First-principles data

Formula; Symmetry; Method; Formation energy [eV/atom]
monoclinic Ni3 Sn2 Zn2; C2/m; PET-OMat-S (machine-learned potential); -0.1